First-principles data

RPBE-D3//r2SCAN+rVV10 predicts that WOCl₄ on mono-Cl-terminated Si(100)-(2×1), both dimer atoms carrying one Cl each (adsorbed without dissociation, 0.85/nm²) (remark: not checked against measurements) has an E_ad (negative values indicate attraction to the surface) of -0.37 eV.
rev-vdW-DF2 gives CF on Ru(0001)-(1×1)-H with H in fcc hollow sites (adsorbed without dissociation, 0.99/nm²) (remark: not checked against measurements; at best metastable, as a reacted form is lower in r2SCAN+rVV10; a bond of the surface opens) an E_ad (negative values indicate attraction to the surface) of -4.17 eV.
ωB97M-V//r2SCAN+rVV10 predicts that MeSH adsorbed on bare α-Al2O3(0001) (coverage 0.73 per nm², intact) (remark: not checked against measurements) has an E_ad (negative values indicate attraction to the surface) of -1.28 eV.
RPBE-D3//r2SCAN+rVV10 predicts that O₃ precursor or reactant on a dried a-SiO₂ film surface with strained, exposed Si and 1.4 free OH/nm² (adsorbed without dissociation, 0.69/nm²) (remark: the same calculation in r2SCAN+rVV10 missed its lab check; one small patch, and a learned potential made the glass; the surface is metastable, as it has a lower form) has an E_ad (negative values indicate attraction to the surface) of -0.43 eV.
optB88-vdW//rev-vdW-DF2 predicts that adsorbed AlI₃ on Mo(111) (remark: the same calculation in rev-vdW-DF2 missed its lab check) has an adsorption energy, with more negative values meaning stronger binding of -4.56 eV and a formation energy, ΔE_form, using solid Al, HI gas and H₂ gas as references of -7.52 eV.
r2SCAN+rVV10 gives SiH2Cl2 adsorbed on bare cubic TaN(100), distorted (coverage 0.65 per nm², intact) (remark: this method missed its lab check; the thin slab distorts; the surface is metastable, as it has a lower form; at best metastable, as a reacted form is lower in r2SCAN+rVV10) an E_ad (negative values indicate attraction to the surface) of -2.57 eV.
vdW-DF2 predicts that C₂H₄ adsorbed on the clean Ir(111) surface (adsorbed without dissociation, 0.98/nm²) (remark: the same calculation in r2SCAN+rVV10 missed its lab check) has an E_ad (negative values indicate attraction to the surface) of -0.57 eV.
vdW-DF2 predicts that dicobalt hexacarbonyl tert-butylacetylene adsorbed on TiN(111), with a full layer of O in the places of the next N, and H on one O in three (adsorbed without dissociation, 0.62/nm²) (remark: not checked against measurements; an idealized termination) has an E_ad (negative values indicate attraction to the surface) of -0.99 eV.
r2SCAN+rVV10 gives H₂S adsorbate on the (110) face of fluorinated rutile SnO₂, 4.7 terminal F/nm² and 4.7 bridging F/nm² (adsorbed without dissociation, 0.78/nm²) (remark: not checked against measurements; depends on the slab's thickness) an E_ad (negative values indicate attraction to the surface) of -0.50 eV.
r2SCAN+rVV10//rev-vdW-DF2 gives C₆H₆ on Si-terminated Mo₃Si(110) (remark: the same calculation in rev-vdW-DF2 missed its lab check) an adsorption energy, with more negative values meaning stronger binding of -0.58 eV and an energy of formation from CH₄(g) and H₂(g) of 6.69 eV.
HSE06-D3//r2SCAN+rVV10 gives SiMe3(NMe2) adsorbed on hydroxylated monoclinic HfO2(001), with 7.6 bridging OH per nm² (adsorbed without dissociation, 0.95/nm²) (remark: not checked against measurements) an E_ad (negative values indicate attraction to the surface) of -1.08 eV.
HSE06-D3//r2SCAN+rVV10 predicts that iPrOH adsorbed on bare AlN(10-10) (adsorbed without dissociation, 1.08/nm²) (remark: not checked against measurements; at best metastable, as a reacted form is lower in r2SCAN+rVV10) has an E_ad (negative values indicate attraction to the surface) of -1.82 eV.
vdW-DF2 predicts that Mo(NtBu)2(NMe2)2 adsorbed on bare Cu(111) (adsorbed without dissociation, 0.67/nm²) (remark: the same calculation in r2SCAN+rVV10 missed its lab check) has an E_ad (negative values indicate attraction to the surface) of -0.79 eV.
ωB97M-V//r2SCAN+rVV10 gives HF adsorbed on fluorinated bixbyite Y2O3(111), with 3.1 bridging F per nm² (coverage 0.52 per nm², intact) (remark: not checked against measurements; at best metastable, as a reacted form is lower in r2SCAN+rVV10) an E_ad (negative values indicate attraction to the surface) of -1.03 eV.
RPBE-D3//r2SCAN+rVV10 predicts that acetylacetone (enol) adsorbed on 4H-SiC(0001), with one H on each top Si atom (adsorbed without dissociation, 1.02/nm²) (remark: not checked against measurements) has an E_ad (negative values indicate attraction to the surface) of -0.41 eV.
ωB97M-V//r2SCAN+rVV10 predicts that adsorbed CO₂ on the Si₀.₅Ge₀.₅(100)-2×1 surface with singly Cl-terminated dimers (one Cl per dimer atom) (adsorbed without dissociation, 0.82/nm²) (remark: not checked against measurements; one random arrangement of the alloy) has an E_ad (negative values indicate attraction to the surface) of -0.15 eV.
r2SCAN+rVV10 gives TiCl₄ adsorbed on the clean Ni(111) surface (adsorbed without dissociation, 1.20/nm²) (remark: this method missed its lab check; at best metastable, as a reacted form is lower in r2SCAN+rVV10) an E_ad (negative values indicate attraction to the surface) of -2.69 eV.
r2SCAN+rVV10 predicts that hexafluoroacetylacetone (enol) adsorbed on bare rutile TiO2(110) (adsorbed without dissociation, 0.87/nm²) (remark: not checked against measurements; depends on the slab's thickness; at best metastable, as a reacted form is lower in r2SCAN+rVV10) has an E_ad (negative values indicate attraction to the surface) of -1.78 eV.
r2SCAN+rVV10 predicts that O₃ on hydroxylated monoclinic ZrO₂(1̄11) with 4.5 bridging OH per nm² (adsorbed without dissociation, 0.75/nm²) (remark: not checked against measurements) has an E_ad (negative values indicate attraction to the surface) of -0.97 eV.
ωB97M-V//r2SCAN+rVV10 gives InMe3 adsorbed on bare β-Si3N4(0001) (adsorbed without dissociation, 0.67/nm²) (remark: not checked against measurements; partly dissociated, with a bond stretched by over 18%; the surface is metastable, as it has a lower form; at best metastable, as a reacted form is lower in r2SCAN+rVV10) an E_ad (negative values indicate attraction to the surface) of -3.27 eV.
RPBE//rev-vdW-DF2 gives the Si-terminated MoSi₂(101̄1) slab (hexagonal bulk structure) with CH₃C(CH₃)NH adsorbed (remark: the same calculation in rev-vdW-DF2 missed its lab check) an adsorption energy, with more negative values meaning stronger binding of -0.69 eV and an E_form (ref. CH₄(g), NH₃(g), H₂(g)) of 2.79 eV.
HSE06-D3//r2SCAN+rVV10 gives SiH2(NEt2)2 adsorbed on fluorinated wurtzite ZnO(10-10), with 11.9 F per nm² (adsorbed without dissociation, 0.50/nm²) (remark: not checked against measurements; the surface is metastable, as it has a lower form; a bond of the surface opens) an E_ad (negative values indicate attraction to the surface) of -1.56 eV.
rev-vdW-DF2//r2SCAN+rVV10 predicts that acetylacetone (enol) adsorbed on bare GaAs(110) (coverage 0.74 per nm², intact) (remark: the same calculation in r2SCAN+rVV10 missed its lab check) has an E_ad (negative values indicate attraction to the surface) of -0.83 eV.
ωB97M-V//r2SCAN+rVV10 gives the TaF₅/Ge(100) adsorption system, bare p(2×2) substrate with buckled dimers (adsorbed without dissociation, 0.78/nm²) (remark: the same calculation in r2SCAN+rVV10 missed its lab check; counts from the monomer, though the vapour can be largely dimers) an E_ad (negative values indicate attraction to the surface) of -1.27 eV.